| crystal | space group | functional | remark | K4SiCN4–Na4SiCN4 mixing energy (C2/m endmembers as reference) [meV per atom] |
|---|---|---|---|---|
| KNa3SiCN4 | Cm, No. 8 | PBEsol+D3(BJ) | doubtful: it includes the strain energy of another functional's geometry | 21.83 |